At the transition-state theory on r2SCAN+rVV10 level, tricarbonyl(trimethylenemethane)ruthenium adsorbed on a full inhibitor layer of N,N-dimethylaniline (bound by PhNMe2 → C8H10N* + ½ H2; 2.2 per nm²) on clean TiN(100) (slab cell with a surface area of 1.78 nm²) (remark: not checked against measurements; its electronic state is in doubt; with estimated vibrations) shows a Arrhenius activation energy of molecular desorption (250 °C) of 0.48 eV, a log10 of the prefactor of molecular desorption in s⁻¹ (250 °C) of 17.6, a log10 of the rate constant of molecular desorption in s⁻¹ (150 °C) of 11.8 and a log10 of the rate constant of molecular desorption in s⁻¹ (250 °C) of 12.9.
According to r2SCAN+rVV10, a full inhibitor layer of (dimethylamino)trimethylsilane (bound by SiMe3(NMe2) + H* → SiC3H9* + C2H7N) on amorphous SiO2 with 4.1 OH per nm² (1.45 nm² cell, 2.8 molecules per nm²) (remark: this method missed its lab check on layers' densities and losses; one patch of a glass that a learned potential made; the slab has a lower form) has a mean reaction energy per molecule of -0.89 eV and a reaction energy of putting back the most weakly held molecule of -0.66 eV.
According to r2SCAN on r2SCAN+rVV10 geometries, a free-standing (001) film of 3 cation layers cut from tetragonal (P42/nmc) Hf0.5Zr0.5O2 (indexed on a 3.6 × 3.6 × 5.2 Å cell, Hf and Zr in alternate planes, bare) (remark: not checked against measurements) has a surface energy (mean of both faces) of 1.4 J/m2, an energy relative to the bulk monoclinic (P21/c) phase of 853.4 meV per cation, an energy of the crystal that it was cut from relative to the bulk monoclinic (P21/c) phase of 113.7 meV per cation and a magnitude of the difference between its faces' vacuum levels of 0.01 eV.
At the B3LYP-D4/C-PCM level, the third intermediate in the aqueous cleavage of the Si-O bond of Si(OH)2-O in the ring Si(OH)2O(Si(OH)2O)3 (a cluster model of SiO2) by water (3 further explicit waters, in pure water, associative path; at this point: adduct) shows a Si-O distance (bond to the leaving group) of 2.031 Å.